| Formula | Method | Remark | Upper-bound log10 k(p→∞) at 200 °C, with k in s⁻¹ | Upper-bound log10 k(p→∞) at 300 °C, with k in s⁻¹ | Upper-bound log10 k(p→∞) at 400 °C, with k in s⁻¹ |
|---|---|---|---|---|---|
| gas-phase reaction [AlMe2F]2 → 2 AlMe2F | a collision-limit estimate on ωB97M-V//PBE0-D3(BJ) | not checked against measurements | 0.5 | 4.0 | 6.4 |